DFT results

Q: What does ωB97M-V/SMD//B3LYP-D4 give for the second transition state in the aqueous cleavage of the In-O bond of In(OH)2(H2O)-OSi(OH)3 (a cluster model of a silicate of In) by HF with H3O⁺ (3 further explicit waters, etchant at 1 mol/L, its parts already together, a path on which the metal first binds the new group; at this point: 2 H transfers)?
A: The In-O Wiberg bond order (bond to the leaving group) is 0.35, the intrinsic atomic orbital partial charge on the central indium atom is 1.63 e and the IAO charge q(O) of the leaving atom is -0.98 e.